RhNaSe₂ (#166), (11-20)-oriented surface, film thickness 9.4 Å by DFT-r2SCAN => average nearest-neighbor distance 2.569 angstrom, slab thickness d between the centres of the outermost atoms 7.872 angstrom, shortest interatomic contact 2.373 angstrom
ZnCd₆S₇ (#119), neutral zinc-on-cadmium antisite (site 1 of 3), pure-element reservoirs, 28-atom supercell by DFT (LDA) (remark: doubtful: it includes the strain energy of another functional's geometry) => energy of formation -0.04 eV